[r2SCAN+rVV10] a 2-atom Rh cluster on Ru(0001), with a quarter layer of O in hcp hollows (2×2), lowest flat-lying form (remark: the slab's magnetism may be an artefact): shortest intracluster Rh–Rh distance = 2.52 angstrom, shortest adsorbate–Ru(surface) distance = 2.50 angstrom, overall charge state of the cluster from Bader charge analysis = -0.02 e, net Hirshfeld spin moment of the cluster = 0.4 μB, E_adh (vs. isolated cluster at its as-adsorbed geometry, positive if bound) = 6.59 eV
[r2SCAN+rVV10] Rh6 cluster on Ir(111), lowest flat-lying form: shortest intracluster Rh–Rh distance = 2.61 angstrom, shortest adsorbate–Ir(surface) distance = 2.56 angstrom, overall charge state of the cluster from Bader charge analysis = 0.21 e, net Hirshfeld spin moment of the cluster = 5.3 μB, E_adh (vs. isolated cluster at its as-adsorbed geometry, positive if bound) = 17.55 eV
[DFT (PBEsol)] Rh_6 cluster on the clean Ta-terminated θ-TaN(0001) surface, lowest heaped or upright form: shortest intracluster Rh–Rh distance = 2.51 angstrom, shortest adsorbate–Ta(surface) distance = 2.50 angstrom, overall charge state of the cluster from Bader charge analysis = -3.36 e, net Hirshfeld spin moment of the cluster = 0.0 μB, E_adh (vs. isolated cluster at its as-adsorbed geometry, positive if bound) = 23.80 eV
[r2SCAN+rVV10] clean ZrN(100) surface with an adsorbed Rh_2 cluster, lowest flat-lying form: shortest intracluster Rh–Rh distance = 2.74 angstrom, shortest adsorbate–N(surface) distance = 1.97 angstrom, overall charge state of the cluster from Bader charge analysis = -1.33 e, net Hirshfeld spin moment of the cluster = 0.6 μB, E_adh (vs. isolated cluster at its as-adsorbed geometry, positive if bound) = 7.92 eV
[r2SCAN+rVV10] Rh_2 cluster on a 1T-PtSe2 monolayer, lowest flat-lying form: shortest intracluster Rh–Rh distance = 2.91 angstrom, shortest adsorbate–Se(surface) distance = 2.33 angstrom, overall charge state of the cluster from Bader charge analysis = 0.25 e, net Hirshfeld spin moment of the cluster = 1.6 μB, E_adh (vs. isolated cluster at its as-adsorbed geometry, positive if bound) = 4.79 eV
[r2SCAN+rVV10] cluster of 5 Rh atoms on α-cristobalite SiO2(101) terminated by 2.4 OSi(CH3)3 and 2.4 OH groups per square nanometer, lowest heaped or upright form (remark: may include a change of the surface itself; an atom lies within the surface): shortest intracluster Rh–Rh distance = 2.43 angstrom, shortest adsorbate–H(surface) distance = 1.99 angstrom, overall charge state of the cluster from Bader charge analysis = 0.15 e, net Hirshfeld spin moment of the cluster = 0.8 μB, E_adh (vs. isolated cluster at its as-adsorbed geometry, positive if bound) = 2.82 eV